With DFT-r2SCAN, we obtain for a (001) slab of La<sub>3</sub>Cu<sub>4</sub>Sb<sub>4</sub> (Immm) an energy of oxygen adsorption with the regularized-restored SCAN (r²SCAN) functional of -1.664 eV.
Calculations on a (110) slab of La<sub>3</sub>Ni<sub>6</sub>Si<sub>2</sub> (Im-3m) with DFT-r2SCAN yield an energy of oxygen adsorption with the regularized-restored SCAN (r²SCAN) functional of -3.23 eV, an energy of carbon adsorption with the regularized-restored SCAN (r²SCAN) functional of 1.26 eV and a r²SCAN adsorption energy difference ΔE_C* − ΔE_O* of 4.49 eV.